Calculated properties

amorphous phase of InGaZnO4 (3 K/ps quench), Zn atom (bonded to 4 O; 2.42 Å from the defect) at interstitial H (charge +1; as a hydroxyl; nearest metals Zn at 2.4 Å, Zn at 2.5 Å, In at 2.6 Å, In at 2.8 Å and Ga at 3.3 Å) by LAK on r2SCAN geometries (remark: such values missed their lab check; a learned potential made the glass) → quadrupole coupling C_Q of ⁶⁷Zn 22.9 MHz
methyl-terminated amorphous SiO2 with residual OH (2.8 Si-CH3 and 1.4 OH per nm²), a model of SiOCH, reaction O-[C4H12NSi]* + Ru(dmpd)2 → O-Ru(dmpd)* + [C4H12NSi]dmpd (Ru(dmpd)2 = bis(2,4-dimethylpentadienyl)ruthenium) at a full inhibitor layer of bis(dimethylamino)dimethylsilane (bound by SiMe2(NMe2)2 + H* → SiC4H12N* + C2H7N; 0.7 per nm²), 1.45 nm² cell by rev-vdW-DF2//r2SCAN+rVV10 (remark: not checked against measurements; from a constrained structure, not a true saddle; one patch of a glass that a learned potential made; the slab may have a lower form) → transition-state energy (relative to the separated reactants) 4.12 eV, activation barrier (from the adsorbed state) 4.78 eV
H2O adsorbed on Ru(0001) bearing a monolayer H overlayer in fcc hollows, coverage 0.99 per nm², intact by r2SCAN+rVV10 → net Bader charge on the adsorbate 0.01 e, work function change on adsorption -0.09 eV